DFT results

compound; space group; functional; remark; me* [m_0]
monoclinic Cd₂SeTe₅Zn₄; Cm; GLLB-SC; -; 0.10
ZrIrP; F-43m; PBEsol; -; 0.20
rhombohedral S₆SbScZn₂; R3; LDA; -; 0.53
PbAl4Sb4S; R3m; r2SCAN+rVV10; -; 0.49
rhombohedral ordered Mg₀.₂Hg₀.₈Te; R3m; HSE06; doubtful: the gap is so narrow that the bands may be inverted; 0.03
SrMgNI; P-6m2; GLLB-SC; -; 0.26
tetragonal F₄H₂KTl; I422; r2SCAN+SOC; -; 1.25
rhombohedral CdPb₄Se₂Te₃; R3m; PBEsol; doubtful; 0.16
monoclinic Ag₂C₃CuN₃SSe₂; Cm; LDA; -; 0.50
KLiTe; P4/nmm; TPSS; -; 0.25
triclinic Br₅GaH₂; P1; r2SCAN+D3(BJ); -; 0.76
monoclinic C₂ClFLa₂N₄; Pm; r2SCAN; doubtful: two programs disagree under PBEsol; 2.50
tetragonal Al₂CaSe₄; I422; LDA; -; 0.36
cubic Ag₃LiSe₄Zr; P4̄3m; TM; -; 0.29
cubic BeS₄Zn₃; P4̄3m; LDA; -; 0.25
trigonal Al₄AsGa₂Sb₅; P3m1; HSE06; -; 0.11
CdZn4S3Se2; R3m; PBEsol; -; 0.13
monoclinic Br₄Cs₂O₂Os; C2/m; r2SCAN; doubtful: two programs disagree under PBEsol; 1.15
PoGa2Se4; I4/m; r2SCAN; -; 0.27
K2Ag2TiSe4; C222; HSE06; -; 0.83
rhombohedral BiBr₆K₂Li; R3; PBEsol; -; 0.74
tetragonal CdNa₂O₄Pb; I4̄2m; PBEsol; -; 0.26
Ga4AsP2Sb; I-4; PBEsol+D3(BJ); -; 0.08
orthorhombic O₄RhScZn; Imma; PBEsol; -; 0.57
rhombohedral AuBa₂BrO₂; R3̄m; BEEF-vdW; -; 0.75
monoclinic LaNaO₆Ti₂; C2/m; r2SCAN; -; 1.92
rhombohedral CsSeTeY; R3m; PBEsol; -; 0.49
trigonal BaOTeZn; P3m1; LDA; -; 0.16
orthorhombic B₄N₃P; Imm2; rVV10; -; 0.47
orthorhombic Hg₂MgTe₃; Cmc2₁; r2SCAN+D4; -; 0.08
monoclinic Ba₂CaO₅Sr₂; Cm; HSE06; doubtful; 0.53
Na2LiTaSSe3; Cm; SG4; -; 1.76